First-principles data

We ran GAM on CsK2Au3C6 [No. 12] (remark: doubtful) and found that its electron band mass is 0.45 m0.